Ga₂Au₂Ce in I4/mmm, No. 139 / OFR2 / formation energy per atom -0.61 eV per atom